formula	symmetry	system	theory	remark	result
Ba2SrCaTe4	I4/mmm, no. 139	-	r2SCAN+D3(BJ)	-	hole effective mass (harmonic mean over directions) 0.390 mₑ; Γ-point frequency of the computational cell's topmost phonon branch 134.5 cm^-1; excess enthalpy over a mechanical mixture of P4/mmm BaSrTe2 and P4/mmm BaCaTe2 -0.555 meV per atom
CdPb3Se4	Pm-3m	-	PET-OMat-S (machine-learned potential)	-	K_0 48 GPa
Sr2HfS4	Pbam, no. 55	+0.5% strain applied along the [010] axis	GW (G0W0@HSE06)	-	calculated smallest valence-to-conduction band gap at the same k-point 2.956 eV
CdY2Ag	Fm-3m, no. 225	-	LDA	-	ΔH_f -0.37 eV atom⁻¹
Zr2O	P-3m1	-	r2SCAN	-	density of electronic states g(E) within roughly 0.2 eV on either side of the Fermi level 0.296 states/eV per atom; Fermi velocity averaged over the Fermi surface 5.626 10⁵ m/s
MgSnZn3O5	Imm2, no. 44	-	HSE06	doubtful	calculated electronic band gap 0.40 eV
Fe2CoPd3	P2/m	-	PET-OMat-S (machine-learned potential)	-	ΔH_f -0.03 eV atom⁻¹
AgBiSe	Pnma, no. 62	-	PBEsol	without LO-TO splitting	highest-frequency Γ mode without LO–TO splitting 189 cm^-1